Crystal, Symmetry, Case, Theory, Result
monoclinic Ca2CdI5Br, Cm, -, r²SCAN+D3(BJ), volume 38.1 Å³/atom
B19 TiPt, Pmma, +1% biaxial strain in the (001) plane, EAM (force field), lowest optical phonon at the zone centre (negative if imaginary) 53.80 cm⁻¹
tetragonal MgZn4Te4S, I-4, -, r2SCAN, energy of formation -0.71 eV/atom
Cs2SnCl3Br, I4mm, -, PBEsol, volume 37.9 Å³/atom